BEEF-vdW on rescaled rev-vdW-DF2 geometries gives the Cl adatom on the Al-terminated NiAl(100) surface (1.5 chlorine atoms per square nanometre, energetically most favourable site) (remark: the same calculation in rev-vdW-DF2 missed its lab check on pure metals; the clean slab may be magnetic) an energy of HCl(g) → adsorbed Cl + ½ H₂(g), negative if exothermic of -2.04 eV.

r2SCAN+rVV10 gives the reaction InCl(g) → InCl* (adsorption of a growth species) on clean (2×2)-reconstructed GaAs(111)A surface (A = 1.66 nm² per surface cell) (remark: not checked against measurements) an energy of the adsorbed system relative to the separated surface and adsorbate of -0.65 eV.

RPBE on rescaled rev-vdW-DF2 geometries predicts that atomic F adsorbed on stepped Rh(211) (1.4 fluorine atoms per square nanometre, energetically most favourable site) (remark: the same calculation in rev-vdW-DF2 missed its lab check on pure metals) has an energy of HF(g) → adsorbed F + ½ H₂(g), negative if exothermic of -0.28 eV.

HSE06-D3(BJ) on r2SCAN+rVV10 geometries predicts that one NO molecule on a suspended 1H-MoS₂ monolayer with a MoS₆ vacancy (one Mo plus its six S neighbours) (remark: r2SCAN+rVV10 missed its lab check on the few such cases measured; the molecule can also react with the sheet) has an E(physisorbed system) − E(clean surface) − E(free adsorbate) of -0.159 eV.

r2SCAN+rVV10 predicts that the reaction InCH3(g) → InCH3* (adsorption of a growth species) on clean AlAs(001)-c(4×4)β surface (in-plane supercell area of 1.28 nm²) (remark: not checked against measurements; a bond of the slab itself opens) has an E_adsorption (negative means bound) of -1.99 eV.

r2SCAN+rVV10 predicts that an isolated CO molecule on free-standing 1L h-BN with an 16-atom pyrene-type pore whose 10 rim atoms are each bonded to one H (relaxed defect not equivalent on both faces, the upper face chosen by convention) (remark: r2SCAN+rVV10 missed its lab check on the few such cases measured) has an E_ads in the upper-side physisorption well (negative = bound) of -0.142 eV and a transition-state energy above the upper-side physisorption well for passing through the sheet of 0.033 eV.